Q: What does r²SCAN+U give for CuNi3O4 [Cmmm]?
A: The enthalpy of formation is -1.1 eV/atom.

Task: estimate the HSE06+D3 result for orthorhombic PF3 [Pnma].
Answer: V/N 19 A^3/atom

Task: estimate the r²SCAN result for La2SnO5 [Pnma].
Answer: magnetization M 0.0 Bohr magnetons per atom

Task: estimate the r²SCAN result for the (10-11) surface of rhombohedral TiW3 intermetallic [R-3m].
Answer: surface energy per unit area 3.3 J m-2

Q: What does r²SCAN give for rhombohedral SnCu2Se2Br2 [R-3m]?
A: The magnetization M is 0.0 Bohr magnetons per atom.

Task: estimate the r²SCAN result for trigonal magnesium zinc selenide (MgZn4Se5) [P3m1].
Answer: elastic shear modulus 26 GPa and E 68 GPa

Task: estimate the r²SCAN result for orthorhombic cobalt iron sulfide (CoFe2S3) [Imm2].
Answer: enthalpy of formation -0.5 eV/atom

Task: estimate the r²SCAN+rVV10 result for monoclinic calcium bismuth oxide (CaBi2O4) [C2/m].
Answer: K0 56 GPa

Task: estimate the r²SCAN result for monoclinic Ag2Au3Ga intermetallic [C2/c].
Answer: spin polarization of the current (negative for minority spin) 0.00 %, smallest principal plasma frequency 6.53 eV, maximum directional plasma frequency ωp,max 6.92 eV, resistivity × mean free path (ρλ) 12.2 10⁻¹⁶ Ω m², ρλ along the best axis 11.6 10⁻¹⁶ Ω m² and highest ρλ among the transport axes 12.7 10⁻¹⁶ Ω m²

Task: estimate the r²SCAN result for BaSr2Nb4O8Te [P21/m].
Answer: K0 117 GPa

Q: What does r²SCAN give for hexagonal W3V2Si3C [P63/mcm]?
A: The mass per unit volume is 10.90 g/cm³, the decomposition energy (negative if stable) is 89 meV per atom, the E_coh per atom is 6.41 eV/atom and the Fermi-level density of states is 0.43 per eV per atom.

Q: What does r²SCAN give for rhombohedral lithium tin telluride (Li2Sn2Te3) [R-3m]?
A: The high-frequency dielectric constant ε∞ is 15.34.

Q: What does r²SCANh give for orthorhombic Au2BaSiTe4 [I222]?
A: The magnetization M is 0.0 Bohr magnetons per atom.

Q: What does r²SCAN give for tetragonal titanium palladium antimonide (Ti4Pd5Sb5) [I-4]?
A: The spin polarization of the current (negative for minority spin) is 0.00 %, the smallest principal plasma frequency is 1.16 eV, the maximum directional plasma frequency ωp,max is 1.59 eV, the resistivity × mean free path (ρλ) is 45.1 10⁻¹⁶ Ω m², the ρλ along the best axis is 31.5 10⁻¹⁶ Ω m² and the highest ρλ among the transport axes is 57.7 10⁻¹⁶ Ω m².

Task: estimate the r²SCAN result for MgAgAs [F-43m].
Answer: calculated band gap Eg 0.0 eV

Task: estimate the r²SCAN+rVV10 result for cubic magnesium telluride (MgTe) [F-43m].
Answer: mean linear thermal expansion coefficient at 300 K within the full quasi-harmonic approximation (r2SCAN) 5.4 ppm/°C and percentage of the positive CTE contribution offset by negative-Grüneisen modes at 300 K (r2SCAN) 43 %

Task: estimate the r²SCAN result for monoclinic InSbO4 [P21/c].
Answer: magnetization M 0.0 Bohr magnetons per atom

Q: What does r²SCAN+rVV10 give for orthorhombic gadolinium cobalt iridium boride (Gd2CoIrB4) [Pmn21]?
A: The K0 is 172 GPa.

Q: What does r²SCAN give for orthorhombic ZrTi3 intermetallic [Pmmn]?
A: The K0 is 109 GPa.

Q: What does Boltzmann equation in r²SCAN, with Si's mass set to 12 give for chalcopyrite BeSiN2 (temperature: 300, mass of: Si, mass: 12.0)?
A: The Tr(κph)/3 at T = 300 K from the phonon Boltzmann equation at the r2SCAN level, with one atomic species assigned a different mass is 286.44 W/m-K, the largest eigenvalue of κ_lat (r2SCAN, phonon BTE, T = 300 K, one element's mass altered) is 312.21 W/m-K, the smallest principal component of the lattice thermal conductivity tensor at 300 K from the Boltzmann transport equation with r²SCAN and a modified mass for one element is 273.56 W/m-K, the ratio of κph along the most conductive direction to that along the least conductive at 300 K with one element assigned a different mass (Boltzmann transport, r²SCAN meta-GGA) is 1.14, the isotopically pure average lattice thermal conductivity at 300 K (r2SCAN, BTE, one element's mass changed) is 293.83 W/m-K and the mean phonon Γ/ω at 300 K (r2SCAN BTE, atomic mass of one species altered) is 0.12 %.

Task: estimate the r²SCAN result for tetragonal Fe3Co4Ni8Ga intermetallic [I4/mmm].
Answer: max. atomic moment 3.04 μB, magnetization 1.34 T, magnitude of the spin polarization at the Fermi level 55 % and energy gain of the FM state over the most stable alternative spin configuration 76 meV per magnetic atom

Q: What does r²SCAN give for cubic copper aluminum germanide (Cu9Al3Ge) [P-43m]?
A: The magnetization M is 0.0 Bohr magnetons per atom.

Q: What does r²SCAN give for tetragonal WMgYLiN4 [I-4]?
A: The low-frequency dielectric constant is 16.

Task: estimate the derived from first-order quasi-harmonic phonons in HSE06 (with r²SCAN's k-mesh correction) result for cubic Zn4P6N12S [I-43m].
Answer: HSE06-calculated strength of the thermoelastic relaxation at 300 K 2.12 parts per thousand

Q: What does TASK give for rhombohedral gold indium oxide (AuInO2) [R-3m]?
A: The calculated energy difference ΔEg between the smallest direct and fundamental band gaps in TASK is 1.02 eV.

Q: What does r²SCAN give for monoclinic magnesium titanium tantalum nitride (Mg4Ti2Ta3N9) [C2/m]?
A: The magnetization M is 0.0 Bohr magnetons per atom.

Q: What does HSEsol give for SrLaTiN3 [C2/c]?
A: The enthalpy of formation is -1.5 eV/atom.

Q: What does r²SCAN give for orthorhombic lithium titanium oxide (LiTiO2) [Pmc21]?
A: The enthalpy of formation is -2.8 eV/atom.

Q: What does HSE06 with spin-orbit coupling where it matters, over all directions give for monoclinic Hf3OS5 [Cm] (carriers: electrons)?
A: The electron band mass is 0.68 m_0.

Q: What does r²SCAN, with HSE06's ε∞ give for orthorhombic gadolinium zirconium oxide (Gd2ZrO5) [Cmcm]?
A: The low-frequency dielectric constant is 13.

Task: estimate the r²SCAN result for Y3InO4Br2 [P4/mmm].
Answer: V/N 20 A^3/atom

Q: What does r²SCAN with independent particles and HSE06's gap give for orthorhombic strontium silver oxide (Sr2AgO3) [Cmcm]?
A: The spread of the absorption onset energy E_onset between polarisations is 0.27 eV, the high-frequency dielectric constant ε∞ in the independent-particle approximation is 5.89, the maximum theoretical power conversion efficiency (PCE) of a solar absorber layer 500 nm thick is 22.5 % and the linear absorption coefficient at a wavelength of 589 nm is 11.66 per μm.